DFT results

HfN8Pb2Si3 (Pm) was studied in SevenNet-l3i5 (machine-learned potential) (remark: doubtful: the cell and its end members may not have kept one structure), where its mixing energy relative to Pb3Si3N8 and Hf3Si3N8 in the P-6 structure equals -8.468 meV/atom.